First-principles data

When RuAl in contact with GaN(0001) is calculated with r2SCAN with HSE06 band edges (remark: this method failed its lab check), the electron barrier is 1.26 eV and the hole barrier is 1.89 eV.

When cubic ZrN(100) with an orthorhombic Ag3Sn(001) overlayer is calculated with r2SCAN+rVV10, the work of separation is 1.53 J/m², the shortest distance across is 2.82 Å and the contact potential is 2.26 eV.

When a L10 MnPt(110) contact to orthorhombic InSbS3(001) is calculated with r2SCAN+rVV10 with HSE06 band edges (remark: this method failed a lab check: a barrier's change between two metals on one substrate), the electron barrier is 0.34 eV and the hole barrier is 1.81 eV.

When Ir(001) on an Y2O3(110) substrate is calculated with r2SCAN+rVV10, the spacing is 2.26 Å.

We ran r2SCAN+rVV10 on Pbam PbZrO3(001), distorted by relaxation, on I41/amd Mo2N(001) (remark: carriers leaked into the film; an idealized interface; this method failed its lab check) and found that its inverse interface capacitance with frozen ions is -0.7 m²/F and its added equivalent oxide thickness with frozen ions is -0.2 Å.

We ran HSE06 with r2SCAN's spin-orbit shift on GaGeTe on ZrNCl and found that its theoretical lower sheet's gap is 2.881 eV and its theoretical upper sheet's gap is 1.585 eV.

When tetragonal LaCuOS(102) on top of cubic CdTe(110) is calculated with r2SCAN+rVV10 with HSE06 band edges, the valence offset (film less substrate) is 0.39 eV and the conduction offset (film less substrate) is 1.95 eV.

We ran r2SCAN+rVV10 on Ir(111) on an anatase-type TiO2(001) substrate and found that its spacing is 2.10 Å.